Simulation summary

With r2SCAN+rVV10, we obtain for the (110) surface of TaNi4Al5 (space group P4/mmm) (8.0 Å film) a workfunction of 4.71 eV.
With DFT (PBEsol), we obtain for the (001) Ca2 Ir1 La1 surface (space group Pnma) (9.8 Å thick film) a workfunction of 2.72 eV.
Calculations on the (010) Mn1 Mo2 V6 surface (space group C2/m) (4.3 Å thick film) with HSE06 hybrid DFT yield a workfunction of 4.76 eV.
With HSE12s+SOC, we obtain for the (110) Au1 Ru1 Ti2 surface (space group P4/mmm) (4.3 Å thick film) a workfunction of 4.20 eV.
With optB88-vdW, we obtain for the (111) Rh1 Sr2 surface (space group Fm3̄m) (8.3 Å thick film) a workfunction of 1.27 eV.
Calculations on the (001) Nb1 Si1 surface (space group P2₁3) (10.0 Å thick film) with DFT (PBEsol) yield a workfunction of 4.08 eV.
Calculations on the (101̄0) Cd1 La1 Pd1 surface (space group P6̄2m) (19.8 Å thick film) with r2SCAN+D3(BJ)-ATM+SOC yield a workfunction of 2.91 eV.
Calculations on the (001) Cr2 W1 surface (space group I4/mmm) (13.2 Å thick film) with SCAN+rVV10 (remark: doubtful) yield a workfunction of 3.91 eV.
Calculations on a two-dimensional structure of Cl1 Er1 H1 (space group R3̄m) (1L nanosheet) with HSE06+D3(BJ) (remark: doubtful) yield a workfunction of 3.02 eV.
Calculations on the (11-20) surface of RuCo3Cu (space group R3m) (6.3 Å film) with r2SCAN meta-GGA yield a workfunction of 4.50 eV.
With DFT (PBEsol), we obtain for the (001) surface of EuCoO3 (space group Pnma) (10.5 Å film) a workfunction of 5.11 eV.
Calculations on the (101) Ag1 Ca2 surface (space group I4/mcm) (12.2 Å thick film) with DFT (PBEsol) yield a workfunction of 2.87 eV.
Calculations on the (100) surface of ScAgAs2 (space group P4/nmm) (9.6 Å film) with DFT (PBEsol) yield a workfunction of 4.53 eV.
Calculations on a neutral missing W atom in a sheet of Nb1 S2 Te2 W1 (calculated in a cell of 36 atoms) with DFT (PBEsol) yield a workfunction of 5.03 eV.
Calculations on the (010) surface of RbKN4 (space group C2/m) (6.7 Å film) with r2SCAN+SOC yield a workfunction of 1.19 eV.
Calculations on a (010) film of Sr4RhAg (about 14 Å thick (on the ordered crystal's own axes), with La for the outermost Sr) with HSEsol yield a workfunction of 2.89 eV.
With DFT-LDA, we obtain for the (110) Al2 Pd1 surface (space group Fm3̄m) (18.7 Å thick film) a workfunction of 4.66 eV.
Calculations on the (001) Cu1 Ni1 Zr2 surface (space group P2₁/m) (11.9 Å thick film) with DFT-LDA yield a workfunction of 3.37 eV.
With HSE06 hybrid DFT, we obtain for the (110) surface of TaNb2Al (space group P4/mmm) (7.2 Å film) a workfunction of 4.85 eV.
With DFT-LDA, we obtain for the (100) Ir3 Zn1 surface (space group Imm2) (8.2 Å thick film) a workfunction of 4.81 eV.
Calculations on the (101̄0) Mn3 Ni1 surface (space group P6₃/mmc) (12.8 Å thick film) with r2SCAN meta-GGA yield a workfunction of 4.87 eV.
Calculations on the (110) Hf1 Ir1 Mo1 Zr1 surface (space group F4̄3m) (11.5 Å thick film) with HSEsol+SOC yield a workfunction of 4.25 eV.
Calculations on the (11-20) surface of Ti2SnN (space group P63/mmc) (4.7 Å film) with HSE03 yield a workfunction of 3.43 eV.
Calculations on the (110) surface of SnSeTe (space group C2/m) (7.6 Å film) with HSE06 hybrid DFT (remark: doubtful: this k-mesh is coarse for a metal) yield a workfunction of 4.96 eV.
With HSE06 hybrid DFT, we obtain for a sheet of Sn3Se4 (space group R-3m) (1 layer) (remark: doubtful) a workfunction of 5.19 eV.
Calculations on a (101) film of Ti2Pd (about 12 Å thick, with Hf for the outermost Ti) with WC yield a workfunction of 2.92 eV.
Calculations on the (100) Pd1 V1 surface (space group P4/nmm) (18.3 Å thick film) with r2SCAN meta-GGA (remark: doubtful: a missing or small moment may come from starting with too little spin, or none) yield a workfunction of 4.15 eV.
Calculations on the (001) Fe3 Mn1 Ni2 surface (space group C2/m) (15.6 Å thick film) with r2SCAN meta-GGA (remark: doubtful) yield a workfunction of 4.58 eV.
With BLYP, we obtain for the (001) Co1 Ir8 Rh2 surface (space group C2/m) (5.8 Å thick film) (remark: doubtful) a workfunction of 4.32 eV.
Calculations on the (110) Ag1 Cu1 In1 Sc1 surface (space group F4̄3m) (13.8 Å thick film) with r2SCAN+D3(BJ) yield a workfunction of 4.14 eV.
Calculations on an As atom occupying a S lattice site in a sheet of S2 Ta1 (substitution level 1/24) with HISS (remark: doubtful: the cells may differ in a second way, such as a distortion that only some of them made, so their differences needn't come from the stated change) yield a workfunction of 5.66 eV.
Calculations on the (100) surface of SrRuSi3 (space group I4mm) (4.2 Å film) with DFT (PBEsol) yield a workfunction of 3.75 eV.